Computed values

Calculations on an O atom (neighbours Zn at 2.04 Å (which has 4 O), In at 2.08 Å (5 O), In at 2.14 Å (5 O), In at 2.16 Å (6 O)) in low-density amorphous InGaZnO4 (5.24 g/cm³) (non-defective cell, melt-quench realization 4) with r²SCAN (remark: not checked against measurements; a learned potential made the glass) yield an initial-state O 1s core-level binding energy shift relative to the O average in the defect-free film of -0.18 eV.